* bare Mo(110), surface Mo atom (bonded to 10 Mo, and to C and O of the adsorbate; level with the adsorbate-free surface's top heavy atom; one of 3 alike) beside the adsorbed product of the step CoCp(CO)2 → Co(C5H5)(CO)* + CO*, coverage 0.89 per nm²: PBEsol ΔSCF on r²SCAN+rVV10 geometries (remark: its lab check passed, but had no case like this; the product may have lower forms) Mo 3d5/2 core-electron binding energy (CEBE) from E_F on a scale anchored to one measured line 227.84 eV, Mo 3d5/2 relative binding energy (substrate line set to zero) -0.05 eV